First-principles data

When Si hopping along O-Si⁴⁺-O at a Si(001)/SiO2 interface, model B (around 1: Si-O-Si 123° and 150°) at -3.0% strain is calculated with HSE06 (CP2K, on relaxed structures), the energy change in the hop is -0.819 eV and the migration barrier is 0.432 eV.